[DD-PBE0 + transition-state theory with r2SCAN prefactors] interstitial H in amorphous In-Ga-Zn oxide (In:Ga:Zn = 1:4:1), 174-atom sample no. 3 (remark: a learned potential made the glass; the activation energy is too high, to judge by measurements): log10 of the defect's diffusivity in cm²/s (charge +1, at 100 °C) = -19.4, log10 of the defect's diffusivity in cm²/s (charge +1, at 200 °C) = -15.7, log10 of the defect's diffusivity in cm²/s (charge +1, at 300 °C) = -13.3, log10 of the defect's diffusivity in cm²/s (charge +1, at 400 °C) = -11.6
[rev-vdW-DF2//r2SCAN+rVV10] (benzene)(1,3-cyclohexadiene)ruthenium adsorbed on amorphous Si3N4 with 4.3 NH2 and 4.3 NH per nm², coverage 0.86 × 10¹⁴ cm⁻², molecular state (remark: not checked against measurements; one small patch, and a learned potential made the glass; the surface is metastable, as it has a lower form): adsorption energy (negative if bound) = -0.79 eV
[r2SCAN on r2SCAN+rVV10 geometries] free-standing (100) slab of polar orthorhombic (Pca21) HfO2 with 5 cation layers, polar axis [001], no adsorbates (remark: not checked against measurements): surface energy (mean of both faces) = 1.69 J/m², energy relative to the bulk monoclinic (P21/c) phase = 593.8 meV per cation, energy of the crystal that it was cut from relative to the bulk monoclinic (P21/c) phase = 61.7 meV per cation, magnitude of the difference between its faces' vacuum levels = 0.01 eV
[r2SCAN+rVV10] adsorbed Ru cluster of size n = 2 on Ir(111), lowest-energy structure found, unreacted with the surface (remark: this method missed its lab check): binding energy per atom against isolated adatoms (positive if bound) = 0.16 eV, energy to detach one atom as an isolated adatom = 0.32 eV, energy per atom relative to the bulk metal = 1.56 eV, binding energy per atom against free atoms (positive if bound) = 5.11 eV
[LAK on r2SCAN geometries] amorphous oxide with a metal composition of In:Ga:Zn = 4:2:3, O atom (bonded to 2 In and 1 Ga; 3.00 Å from the defect) at interstitial H (charge +1; as a hydroxyl; nearest metals Zn at 2.5 Å, In at 2.6 Å, In at 2.9 Å, In at 3.1 Å and Ga at 3.2 Å) (remark: such values missed their lab check; a learned potential made the glass): quadrupole coupling C_Q of ¹⁷O = 3.69 MHz
[r2SCAN+rVV10] bare GaN(10-10), etch step CH3Cl(g) → CH3 (on 1 N) + Cl (on 1 Ga) (CH3Cl breaking its C-Cl bond), 0.99 nm² cell (remark: charges from the smooth valence density): Bader charge of the reacting Ga atom at the transition state = 1.61 e, Bader charge of the reacting N atom at the transition state = -1.45 e, Bader charge of the reacting C atom at the transition state = -0.10 e, Bader charge of the reacting Cl atom at the transition state = -0.49 e
[RPBE + transition-state theory with a kT/h prefactor] •Si≡C_3 centre near the polar-face 4H-SiC/SiO2 interface, 0.8 Å into the 4H-SiC from interface 1, the Si face, (0001), of 4H-SiC against SiO2, total charge 0, reaction: Si-H + HF → Si-F + H2 (remark: one path at one site in one model; not checked against measurements): log10 of the zero-point-corrected forward rate per second (at 125 °C) = -2.8, log10 of the zero-point-corrected forward rate per second (at 400 °C) = 3.8, log10 of the zero-point-corrected reverse rate per second (at 125 °C) = -10.8, log10 of the zero-point-corrected reverse rate per second (at 400 °C) = -0.9
[HSE06 on r2SCAN geometries] a-Ga-Zn-O (cation ratio Ga:Zn = 2:1), O atom (neighbours Ga at 1.85 Å (which has 3 O), Ga at 1.86 Å (4 O), Zn at 1.90 Å (4 O); 2.89 Å from the defect) at an O vacancy (charge +1; the missing O was bonded to 2 Ga and 1 Zn; nearest metals Ga at 1.6 Å, Zn at 2.0 Å, Ga at 2.5 Å, Zn at 2.9 Å and Ga at 3.1 Å) (remark: not checked against measurements; a learned potential made the glass; this form is never the stable one in HSE06): isotropic ¹⁷O hyperfine coupling = -42.0 MHz, principal ¹⁷O hyperfine value (smallest in size) = -32.7 MHz, principal ¹⁷O hyperfine value (middle in size) = -33.2 MHz, principal ¹⁷O hyperfine value (largest in size) = -60.2 MHz
[optB86b-vdW] 4-layer stack of BN in Ab Ba Ab Ba stacking, bottom-up stacking notation, uppercase anions (remark: not checked against measurements): spacing between the facing atomic planes of layers 1 and 2 (from the bottom) = 3.270 Å, spacing between the facing atomic planes of layers 2 and 3 (from the bottom) = 3.260 Å, spacing between the facing atomic planes of layers 3 and 4 (from the bottom) = 3.270 Å
[r2SCAN+rVV10] N2H4 on the bare p(2×2)-reconstructed Ge(100) surface with buckled dimers, coverage 0.78 × 10¹⁴ cm⁻², molecular state (remark: this method missed its lab check): adsorption energy (negative if bound) = -1.45 eV
[ωB97M-V//ωB97X-D3(BJ)] gaseous Bi(OMe)3, name: trimethoxobismuth: O 2p share of the orbital emptied by vertical ionization = 76 %, H 1s share of the orbital emptied by vertical ionization = 13 %, C 2p share of the orbital emptied by vertical ionization = 5 %, root-mean-square radius of the orbital emptied by vertical ionization = 1.8 Å
[r²SCAN] tantalum disilicide [P6222], Li diffusing by the vacancy mechanism, replacing silicon, with a silicon-site vacancy as its partner (remark: not checked against measurements; a lower, disordered structure isn't counted; activation energies built on it missed their lab check): migration barrier (along [001]) = 0.70 eV, upper bound on the migration barrier (in all three dimensions) = 1.41 eV, top of the highest hop in which the guest moves (above the lowest guest-vacancy pair) = 0.24 eV
[r2SCAN+rVV10] α-cristobalite SiO2(101) surface with 4.9 single silanol groups per nm², band of the antisymmetric C-H stretch of CH3 bonded to N (the highest in wavenumber of 3 such; one mode per cell) at the reacting site after the step O-H* + Hf(NEtMe)4 → O-Hf(NEtMe)3* + HNEtMe, A_cell = 1.6 nm² (remark: such values missed their lab check in r2SCAN+rVV10; the product may have lower forms): harmonic wavenumber = 3126 cm-1, anharmonic wavenumber (Morse estimate) = 2993 cm-1, harmonic wavenumber with D in place of H = 2309 cm-1
[r²SCAN] amorphous In-Ga-Zn oxide (In:Ga:Zn = 10:1:1), O atom (bonded to 3 In and 1 Zn; 3.56 Å from the defect) (the lower in shift of 2 such) at an O vacancy (charge +2; the missing O was bonded to 3 In; nearest metals In at 2.4 Å, In at 2.6 Å, In at 2.9 Å, In at 2.9 Å and Zn at 3.2 Å) (remark: not checked against measurements; a learned potential made the glass; without the cell's charged background, about 0.2 eV higher per unit of positive charge; with the core hole its sign may differ): initial-state O 1s binding-energy shift (relative to its element's mean in the defect-free film) = -0.41 eV, initial-state O 1s binding-energy shift (relative to the same atom without the defect) = -0.41 eV
[B2GP-PLYP-D3(BJ)//ωB97X-D3(BJ)] the gas-phase dissociative ionization e⁻ + SnCl3I → SnCl3⁺ + I + 2 e⁻ (remark: not checked against measurements): thermochemical threshold energy at 0 K = 11.13 eV
[ωB97X-D3(BJ) (ωB97X-V for some structures)] MoOCl4 + SiHCl3 → MoO(SiCl3)Cl3 + HCl (silylation, gas phase): activation entropy at 298 K and 1 bar (from separated reactants, singlet path) = -167.8 J/(mol K), zero-point contribution to the activation enthalpy (from separated reactants, singlet path) = -6.1 kJ/mol